At the HSE03 level, Si4GeC3 (space group P-43m) ((001) plane strained biaxially by +1.6%, remaining dimensions unchanged) shows a theoretical band gap of 0.00 eV.
At the GGA-PBEsol level, double perovskite Sr2AlTaO6 (space group Fm-3m) (at 5 GPa) shows a volume of 11.5 Å³ per atom.
At the GGA-PBEsol level, Cs2TeBr4I2 (space group I4/mmm) shows a bulk modulus of 11 GPa.
According to SevenNet-l3i5 (machine-learned potential), NaLi2F3 (space group Immm) has a bulk modulus of 50 GPa.
In the lab, SbSeI (Pnma) shows a density of 5.8 g/cm³ (single crystal). At the rev-vdW-DF2 level, SbSeI (space group P63mc) shows a density of 5.481 g/cm³, a mean distance to the nearest neighbour of 2.944 Å, a lattice constant a of 4.133 Å, a lattice constant c of 13.42 Å and a mean distance from the I site to its 3 nearest neighbours of 3.200 Å.
According to r²SCAN+D3(BJ), ZrSn2S3Se3 (space group P3m1) has a lowest optical phonon at the zone centre (negative if imaginary) of 20.59 cm⁻¹.
At the PET-OMAD-S (machine-learned potential) level, Hf3ZrBi2P2 (space group P3m1) shows a lowest optical phonon at the zone centre (negative if imaginary) of 69.17 cm⁻¹.
According to r²SCAN, Zr4Si2CN (space group P-3m1) (-0.75% isotropic strain within the (0001) plane) has a lattice constant a of 3.269 Å, a lattice constant c of 13.57 Å, a density of 5.910 g/cm³, a mean distance to the nearest neighbour of 2.420 Å, a shortest distance from Zr to its first shell of neighbours of 2.279 Å and a longest distance from Zr to its first shell of neighbours of 2.295 Å.